{"formula": "SnAl4Zn3Ba2", "sg": "P-4m2, no. 115", "xc": "DFT-r2SCAN", "states at the Fermi level per eV per atom of its element (Ba 5d)": 0.48, "states at the Fermi level per eV per atom of its element (Zn 3d)": 0.011, "states at the Fermi level per eV per atom of its element (Al 3p)": 0.43, "states at the Fermi level per eV per atom of its element (Sn 5s)": 0.041, "states at the Fermi level per eV per atom of its element (Sn 5p)": 0.25}